DFT results

crystal & symmetry & theory & calculated smallest direct gap [eV] \\
\hline
WOBr$_{3}$ & Immm & r²SCAN+D4 & 0.71 \\
AgGa$_{2}$O$_{4}$H & R$\bar{3}$m & HSE06 & 4.21 \\